Simulation summary

## W2C (111) (Pbcn)/SiO2 (001) (I-42d) stack
r²SCAN+rVV10 with HSE06 band edges results
remark: this method failed a lab check: a barrier's change between two metals on one substrate
barrier height ΦBn: 3.22 eV
barrier height ΦBp: 4.61 eV

## 2D heterostructure BiOCl/BiOBr
r²SCAN+rVV10 with HSE06 band edges results
conduction-band edge of the top layer above that of the bottom layer: 0.0526 eV